DFT results

A Ti_Zr[0] center (site 2 of 2) in Sn₂TiZr₂Se₁₀ (space group P3m1) (45-atom supercell, referenced to the pure elements) was studied in r2SCAN+D3(BJ), where its energy of formation equals 1.01 eV. A Cuᵢ[0] center in ZnCuLuAs₂ (space group P3m1) (30-atom supercell, referenced to the pure elements) was studied in DFT (PBEsol), where its energy of formation equals 1.25 eV. Within PET-OMat-S (machine-learned potential), a Hᵢ[0] center in MgYbGe (space group Pnma) (24-atom supercell, referenced to the pure elements) (remark: doubtful: it relaxed to a cell whose proportions differ from the given one's by over 8%) is found to have an energy of formation of -0.47 eV. Within DFT (r2SCAN), a v_V[0] center in Rh₄VMg₃ (space group P4/mmm) (32-atom supercell, referenced to the pure elements) is found to have an energy of formation of 2.23 eV.